First-principles data

r²SCAN run on Fe₃AlSi₂ (space group P4/mmm) finished: mean vibrational wavenumber of the Fe sublattice = 265 cm⁻¹, mean vibrational wavenumber of the Al sublattice = 348 cm⁻¹, mean vibrational wavenumber of the Si sublattice = 336 cm⁻¹
r²SCAN+rVV10 run on AuS (space group C2/m) finished: mean vibrational wavenumber of the Au sublattice = 95 cm⁻¹, mean vibrational wavenumber of the S sublattice = 295 cm⁻¹
r²SCAN run on Sr₂LuNbO₆ (space group P2₁/c) finished: mean vibrational wavenumber of the Sr sublattice = 129 cm⁻¹, mean vibrational wavenumber of the Lu sublattice = 143 cm⁻¹, mean vibrational wavenumber of the Nb sublattice = 254 cm⁻¹, mean vibrational wavenumber of the O sublattice = 388 cm⁻¹
r²SCAN run on CsCl-type TiRu finished: mean vibrational wavenumber of the Ti sublattice = 248 cm⁻¹, mean vibrational wavenumber of the Ru sublattice = 190 cm⁻¹
r²SCAN run on Mg₂Si₅N₈ (space group Cc) finished: mean vibrational wavenumber of the Mg sublattice = 279 cm⁻¹, mean vibrational wavenumber of the Si sublattice = 541 cm⁻¹, mean vibrational wavenumber of the N sublattice = 649 cm⁻¹
r²SCAN run on Mn₃ZnC (space group Pm3̄m) finished: mean vibrational wavenumber of the Mn sublattice = 199 cm⁻¹, mean vibrational wavenumber of the Zn sublattice = 136 cm⁻¹, mean vibrational wavenumber of the C sublattice = 609 cm⁻¹
r²SCAN run on Sc3SnO (space group P4/mbm) finished: mean vibrational wavenumber of the Sc sublattice = 205 cm⁻¹, mean vibrational wavenumber of the Sn sublattice = 121 cm⁻¹, mean vibrational wavenumber of the O sublattice = 346 cm⁻¹
r²SCAN run on Ag₂Ru₂O₇ (space group C2/m) finished: mean vibrational wavenumber of the Ag sublattice = 98 cm⁻¹, mean vibrational wavenumber of the Ru sublattice = 262 cm⁻¹, mean vibrational wavenumber of the O sublattice = 403 cm⁻¹